formula  theory  1/Γ_rad [ns]
charge-neutral OV centre with a single back-site carbon in 3C-SiC under an applied strain of (−2, −0.9, −2)%  ΔSCF r2SCAN with transition dipole from the orbitals  26.2